DFT results

Pt6TaGeSi in #174 / DFT (r2SCAN) (remark: doubtful: it includes the strain energy of another functional's geometry) / ΔE_mix vs. P-6 Pt6Ge2Si and P-6 Pt6Ta2Si: 39.83 meV/atom